Calculated properties

With DD-PBE0 on HSE06 geometries, we obtain for C on O's site next to Mg on Hf's site in HfZrO4 (Pc) (polar orthorhombic phase, Hf and Zr in alternate (001) planes, charge -1, spin 1/2, on the O site with 2 Hf and 1 Zr at a mean 2.11 Å, about C1 symmetry, nucleus: Zr with 6 O at 2.06 to 2.44 Å and 1 C at 2.31 Å, 2.31 Å from the atom with the most spin) a ⁹¹Zr quadrupole coupling constant C_Q of 34.7 MHz and a Voronoi spin population of the atom of 0.041 electrons.
With r2SCAN ΔSCF on r2SCAN+rVV10 geometries, we obtain for a Mo atom (in ClMoO2; bonded to 2 O and Cl, and to O of the surface) of reacted MoO2Cl2 (split into ClMoO2 (on O and Ti) and Cl (on Ti)) on bare rutile TiO2(110) (coverage 0.87 per nm²) (remark: not checked against measurements; other products may be lower; less sure, as electrons probably drifted into a level that the hole pulls down; less sure for a transition metal in a compound) a Mo 3d5/2 core-level shift (CLS) referenced to Mo with 2 O and 2 Cl neighbors in the free MoO2Cl2 molecule of -1.18 eV and a final-state contribution to the Mo 3d5/2 core-level shift relative to Mo bonded to 2 O and 2 Cl in gas-phase MoO2Cl2 of -1.66 eV.
Calculations on the etch step (*Ge)GeCl3 + HF(g) + H2O(g) → *GeH + GeCl3F(g) + H2O(g) (HF breaking the last Ge-Ge back bond, with H2O as the proton's relay) on Ge(111), with one H on each top Ge atom (1.25 nm² cell) with r2SCAN+rVV10 yield a zero-point energy correction to the barrier relative to the adsorbed reactant of -0.14 eV, a vibrational zero-point correction to the saddle-point energy relative to the infinitely separated reactants of 0.01 eV, a zero-point vibrational energy (ZPVE) correction to the coadsorption energy of the two unreacted molecules of 0.16 eV and a zero-point correction ΔE_ZPE to the energy of reaction from isolated reactants to isolated products of 0.00 eV.
Calculations on a surface O atom (bonded to 2 Hf, and to Mo of the adsorbate; 0.3 Å below the adsorbate-free surface's top heavy atom) beside intact adsorbed MoO2Cl2 on hydroxyl-covered monoclinic HfO2(001) with a bridging OH density of 7.6 × 10¹⁴ cm⁻² (surface concentration Γ = 0.95 nm⁻²) with HSE06 ΔSCF on r2SCAN+rVV10 geometries (remark: its lab check passed, but had no case like this) yield an O 1s core ionization energy (relative to the vacuum level of the surface with no adsorbate, calibrated using one experimental peak) of 536.03 eV and an O 1s relative binding energy (substrate line set to zero) of 0.72 eV.
With PBE0-D3(BJ)//ωB97X-D3(BJ), we obtain for the gas-phase dissociative ionization e⁻ + Co(CO)2(NO)(thf) → Co(CO)(NO)(thf)⁺ + CO + 2 e⁻ (thf: tetrahydrofuran) (remark: not checked against measurements) a thermochemical threshold E_th(0 K) of 7.60 eV.
With rev-vdW-DF2, we obtain for the band of the antisymmetric Pt-O stretch of O bonded to three Pt (2 modes per cell) at the reacting site after the step RuO4 → RuO3* + O* on bare Pt(111) (1.1 nm² cell) (remark: not checked against measurements; the product may have lower forms) an IR intensity per cell with the field normal to the surface of 0.0 km/mol.
With binary-encounter-Bethe (BEB) theory on G0W0 levels//ωB97X-D3(BJ), we obtain for gaseous Nb(iPr)Cl4 (name: tetrachloro(isopropyl)niobium) (remark: not checked against measurements) a maximum total EI cross section of 27.3 Å² and an electron energy E_max at peak ionization cross section of 70 eV.
With transition-state theory on HSE06-D3(BJ)//r2SCAN+rVV10, we obtain for the reaction O-Si(NMe2)3* + NH3 → O-Si(NH2)(NMe2)2* + HNMe2 (co-reactant's ligand exchange; following O-H* + Si(NMe2)4 → O-Si(NMe2)3* + HNMe2; the grafted Si is bonded to one O of the surface) on α-cristobalite SiO2(101) with a single-silanol surface concentration of 4.9 × 10¹⁴ cm⁻² (lateral cell size 1.63 nm²) (remark: r2SCAN+rVV10 missed its lab check on barriers; a higher saddle may lie on the way) a log10 reaction rate (s⁻¹ per free site, from the gas, 1 Torr, 100 °C) of -13.3, a log10 reaction rate (s⁻¹ per free site, from the gas, 1 Torr, 200 °C) of -10.4, a log10 reaction rate (s⁻¹ per free site, from the gas, 1 Torr, 300 °C) of -8.5, a log10 reaction rate (s⁻¹ per free site, from the gas, 1 Torr, 400 °C) of -7.2, a common logarithm of the rate coefficient in s⁻¹ for reaction from the adsorbed state at T = 100 °C of -11.5 and a common logarithm of the rate coefficient in s⁻¹ for reaction from the adsorbed state at T = 200 °C of -6.9.